compound & symmetry & method & formation enthalpy [eV atom⁻¹] \\
\hline
SbB3P2As2 & P3m1 & r2SCAN+D3(BJ)-ATM+SOC & -0.1 \\